With r²SCAN+rVV10, we obtain for the reaction Ge2H6 → Ge2H5* + H* (with the H going to the surface's N or O, opening one of the surface's Si-N bonds) on amorphous Si₂N₂O (1.7 NH₂/nm², 3.4 OH/nm², 3.4 NH/nm²) (1.18 nm² surface unit cell) (remark: an unconfirmed saddle; one patch of a glass that a learned potential made; the saddle may be that of another motion; the slab has a lower form) a dTS(H–N) of the bond formed in the reaction of 1.03 Å, a dTS(Ge–Si) of the bond formed in the reaction of 3.54 Å, a Ge–H separation at the saddle point for the bond that breaks of 2.73 Å, a N–Si separation at the saddle point for the bond that breaks of 1.88 Å and a lower limit on the imaginary-mode wavenumber at the TS of 32 cm^-1.